Computed values

FeRu4CoAl6 intermetallic (Amm2) by v2-sregTM (remark: not the ground state) → near-Fermi-level density of states (DOS, window half-width ≈ 0.4 eV) 0.596 states/eV per atom, near-EF spin polarization -35.09 %, max. atomic spin moment ms 1.919 Bohr magnetons
VNi intermetallic (P4/mmm) by PET-OMat-S (machine-learned potential) → elastic constant C44 124.1 GPa, highest zone-center phonon frequency of the computed cell 301.1 cm-1, ν (Hill average) 0.304, longitudinal wave velocity of the polycrystalline aggregate 6.347 km s⁻¹, S-wave velocity of the polycrystalline material 3.365 km s⁻¹, elastic-constant Debye temperature TD 491.0 K
Hf2GeSiO8 (P-4m2), +0.5% equibiaxial strain in (001) by DFT-PBEsol → minimum optical phonon frequency ω_min at the Γ point (imaginary modes negative) 14.45 cm-1, orientationally averaged electronic relative permittivity εr,∞ 4.052, zero-frequency electronic refractive index (directional average) 2.013, birefringence (ne − no) 0.024
AlIn3As2Sb2 (P-4m2), +1.2% uniaxial deformation along [100] by vdW-DF-cx → calculated bandgap energy 0.0 eV
Rb2CaSe2O8 (R-3m) by SevenNet-l3i5 (machine-learned potential) (remark: without LO-TO splitting) → highest phonon wavenumber at q = 0 (without LO–TO splitting) 890 cm-1
HfZrAg intermetallic (P4/mmm) by DFT (r2SCAN) → near-Fermi-level density of states (DOS, window half-width ≈ 0.2 eV) 0.440 states/eV per atom, Hill-averaged shear modulus GH 49.39 GPa, E_Hill 129.6 GPa, ΔE relative to P4/nmm -0.48 meV atom⁻¹, ν (Hill average) 0.312, longitudinal wave velocity of the polycrystalline aggregate 4.242 km s⁻¹
YGe (P63/mmc), started as NiAs type by optB88-vdW → V/N 26 A^3/atom
V3Se2Te4 (P3m1), in the Mo3Se2Te4 lattice by r2SCAN+D3(BJ) → near-Fermi-level density of states (DOS, window half-width ≈ 0.2 eV) 0.185 states/eV per atom, near-EF spin polarization -1.85 %, max. atomic spin moment ms 1.245 Bohr magnetons